| Compound | Space group | System | Method | Result |
|---|---|---|---|---|
| Fe6SiSn2 | P-62m | - | PBEsol | volume 13 Å³ per atom |
| Tl2Se3 | C2/c | (010) surface, 12.6 Å film | r2SCAN | mean distance to the nearest neighbour 2.717 Å; distance between the film's outermost nuclei 10.49 Å; shortest distance between two atoms 2.375 Å |
| K₂Mo₂O₇ (potassium molybdenum oxide) | #2 | F dopant on an O site (site 3 of 7), site fraction 1/28 | r²SCAN+rVV10 | net spin moment of the cell 1 μB; largest spin moment on one atom 0.485 μB |
| Hf3B2Bi | P63/mmc | neutral B vacancy, 36-atom cell, from the pure elements | r2SCAN | formation energy 1.7 eV |